Simulation summary

* zirconium adatom on tantalum (100): r2SCAN+rVV10 (remark: functionals disagree on its spin) minimum adatom–Ta distance at the TS of the lowest-barrier hop 2.63 Å, z$_{TS}$ − z$_{top}$(clean) for the lowest-barrier hop 1.48 Å, Bader charge in the transition state (TS) of the easiest hop 0.43 e, magnitude of the Hirshfeld atomic spin population N↑ − N↓ of the adatom at the easiest hop's saddle point 0.00 μ_B